compound; case; functional; remark; infrared intensity (per cell, field normal to the surface) [km/mol]
amorphous SiO2 surface with 4.1 OH groups per nm²; band of the umbrella of CH3 bonded to Si (2 modes per cell) at the reacting site after the step O-H* + SiMe3(NEt2) → O-SiMe2(NEt2)* + CH4, 1.5 nm² cell; rev-vdW-DF2; "not checked against measurements; one small patch, and a learned potential made the glass; the product may have lower forms"; 19